crystal, symmetry, system, functional, remark, average volume per atom [Å³ per atom]
Fe2LaSi, No. 12, -, r2SCAN meta-GGA, -, 18.8
WCd2MgO6, No. 146, at 2.5 GPa, MACE-MPA-0+D3(BJ) (machine-learned potential), doubtful, 11.7